Computed values

Compound  System  Theory  Remark  Zinc-67 quadrupolar coupling C_Q [MHz]
amorphous In-Ga-Zn oxide (In:Ga:Zn = 5:1:6)  Zn atom (bonded to 4 O; 3.96 Å from the defect) at an O vacancy holding one H (charge +1; as H on metal; the missing O was bonded to 2 In and 2 Zn; nearest metals In at 1.8 Å, In at 2.1 Å, Zn at 2.4 Å, Zn at 2.7 Å and Zn at 2.9 Å)  HSE06 on r2SCAN geometries  such values missed their lab check; a learned potential made the glass; includes a lasting rearrangement of the glass  -9.2
a-InZnO (In:Zn = 1:1)  Zn atom (bonded to 4 O at 1.92 to 2.03 Å) (the 2nd highest in coupling of 3 such), undefected host, quenched structure no. 7  HSE06 on r2SCAN geometries  such values missed their lab check; a learned potential made the glass  -17.0
amorphous InGaZnO4  Zn atom (bonded to 3 O; to 4 O without the defect; 2.40 Å from the defect) at an O vacancy (charge +2; the missing O was bonded to 4 Zn; nearest metals Zn at 2.3 Å, Zn at 2.4 Å, Zn at 2.4 Å, Zn at 3.3 Å and Zn at 3.4 Å)  LAK on r2SCAN geometries  such values missed their lab check; a learned potential made the glass  57.4
amorphous mixed oxide of indium, gallium and zinc in the atomic proportions 4:1:1  Zn atom (bonded to 4 O; 2.96 Å from the defect) at an O vacancy (charge +2; the missing O was bonded to 2 In and 1 Ga; nearest metals Ga at 2.2 Å, In at 2.3 Å, In at 2.4 Å, Zn at 3.0 Å and In at 3.0 Å)  LAK on r2SCAN geometries  such values missed their lab check; a learned potential made the glass; includes a lasting rearrangement of the glass  28.3